Computed values

Al2NiGeO6 (No. 146) / r²SCAN+U / NN Al–O separation 1.84 Å / NN Ge–O separation 1.87 Å / NN Ni–O separation 2.00 Å
Zn2Ag3Ba2 (No. 12) / DFT-r2SCAN / NN Ag–Zn separation 2.70 Å / closest Ag–Ag contact distance 2.79 Å / NN Ba–Zn separation 3.37 Å